Simulation summary

Crystal  Case  Theory  Remark  Result
a free-standing (111) film of 2 cation layers cut from monoclinic (P21/c) Hf0.5Zr0.5O2  Hf and Zr in alternate planes, bare  r2SCAN+rVV10  not checked against measurements; the k-mesh can miss a band edge  electron affinity from the bulk CBM, averaged over both surfaces 3.00 eV
a free-standing (111) film of 8 cation layers cut from cubic P-43m HfO2  bare, held to its symmetry  r2SCAN+rVV10  not checked against measurements; keeps its phase only while its symmetry is held; the k-mesh can miss a band edge  electron affinity from the bulk band edge for the surface with the higher vacuum level 2.80 eV; electron affinity from the bulk CBM at the surface with the lower vacuum level 2.76 eV